Hf₂Ta₂CN₃ (P-3m1), (11-20) surface, slab thickness = 4.6 Å by DFT (r2SCAN) → mean density of states in a window of roughly ±0.2 eV centred on E_F 0.648 states/eV per atom
Fe₆Ga₂B (P31m) by DFT (PBEsol) → mean density of states in a window of roughly ±0.4 eV centred on E_F 0.747 states/eV per atom, DOS spin polarization near E_F -31.42 %, largest local magnetic moment (spin contribution) 2.314 μB
Sr₆RhPt (P-31c), platinum-site silver, sublattice concentration 1/4 by DFT (r2SCAN) → mean density of states in a window of roughly ±0.4 eV centred on E_F 0.619 states/eV per atom
Sr2Ir3AgGa4 (P-4m2), neutral Ir vacancy (4-fold site), 30-atom cell, from the pure elements by DFT (PBEsol) → ΔE_f 1.1 eV
Hf₄CuZn₃ (P4/mmm), (110) surface, slab thickness = 4.6 Å by DFT (r2SCAN) → WF 4.0 eV
HfRe₃S₄Te₄ (R3m), neutral interstitial hafnium, 24-atom host supercell by DFT (r2SCAN) → mean density of states in a window of roughly ±0.4 eV centred on E_F 0.342 states/eV per atom
Ge₄S₂SeTe (P2₁/m) by DFT (PBEsol) → lattice parameter a 7.866 Å, unit-cell parameter b 3.920 Å, lattice parameter c 11.20 Å, D_calc 5.399 g/cm3, ⟨d_NN⟩ 2.636 Å, interaxial angle β in the conventional cell 91.65 °
PbRuTeO6 (P312), (11-20) surface, 7.9 Å film by DFT (r2SCAN) → largest local magnetic moment (spin contribution) 1.220 μB
Fe₄Rh₅Cu (P4/mmm), (101) surface, slab thickness = 8.8 Å by DFT (PBEsol) → mean density of states in a window of roughly ±0.2 eV centred on E_F 0.997 states/eV per atom, DOS spin polarization near E_F -18.43 %, largest local magnetic moment (spin contribution) 3.240 μB
body-centered tetragonal indium metal by WC → mean density of states in a window of roughly ±0.4 eV centred on E_F 0.464 states/eV per atom
stannite Cu₂HgGeS₄ (I-42m), germanium-site rhenium, sublattice concentration 1/4 by DFT (PBEsol) (remark: doubtful: the moment doesn't fit the electron count, so bands are partly filled on this k-mesh) → total spin moment per cell 1.222 μB, largest local magnetic moment (spin contribution) 0.526 μB
PdTe₄ (P-1) by DFT (LDA) → mean density of states in a window of roughly ±0.4 eV centred on E_F 0.558 states/eV per atom
ZrRh2Cu (P4/mmm), neutral Rh vacancy, 32-atom cell, from the pure elements by hybrid DFT (HSE06) (remark: doubtful: it includes the strain energy of another functional's geometry) → ΔE_f 2.0 eV
Sr₂CoTcO₆ (I4/m), (100) surface, slab thickness = 5.5 Å by DFT (PBEsol) (remark: not the ground state) → surface energy 0.9 J/m²
LaPd₂Ga (P6₃/mmc), (10-10) surface, slab thickness = 11.4 Å by r2SCAN+SOC (remark: doubtful: it includes the strain energy of another functional's geometry) → surface energy 1.4 J/m²
Co₂WSi₂ (I4/mmm), tungsten-site titanium, sublattice concentration 1/5 by BEEF-vdW (remark: doubtful: it includes the strain energy of another functional's geometry) → substitution energy E_sub -2.5 eV